## AlIn (R-3m), Ga substituting for In, 1 in 16
rSCAN results
remark: doubtful: it includes the strain energy of another functional's geometry
substitution energy: -0.14 eV

## SnTiS2Se2 (No. 156), Ga dopant on a Sn site, 1-in-4 replacement
optB88-vdW results
density of states within about 0.4 eV of the Fermi level: 0.255 states/eV per atom

## palladium phosphide (Pd3P), (010) slab, thickness ~7 Å, Au replacing the outermost Pd atoms
DFT-PBE results
work function: 4.97 eV

## Nb-W-Mo compound Nb2WMo2 (No. 166), (0001) facet, 4.6 Å thick layer
DFT-PBE results
density of states within about 0.2 eV of the Fermi level: 1.161 states/eV per atom